polar o-phase (Pca21) HfO2 containing uncompensated O vacancies at a site concentration of 3.12% ((001) film at 0% biaxial strain, Hf32O62 cell, uniform polarization reversal with oxygen crossing the cation planes, through Pbcm) was studied in HSE06 on r2SCAN+rVV10 geometries, where its calculated E_gap (at the transition state) equals 2.68 eV.